Simulation summary

crystal	symmetry	case	functional	result
TlCr5Te2Se6	C2/m	-	DFT (PBE)	magnetization M 0.00 μ_B/atom
anti-Ruddlesden–Popper Ba4As2O	I4/mmm	-	the RPA on the volume (on PBEsol's orbitals)	RPA atomic volume 32.69 Å^3/atom
Cr₃Ir	Pm3̄n, #223	no spin	DFT (PBE)	formation energy per atom -0.06 eV atom⁻¹
Cs₂RbYF₆	P1̄, #2	-	hybrid DFT (HSE06)	calculated bandgap 7.99 eV